Simulation summary

Task: estimate the rigid-ion Morse (force field) result for SrCa3Ge2O8 (space group Pm) (remark: without LO-TO splitting).
Answer: ω_max(Γ) 779 cm^-1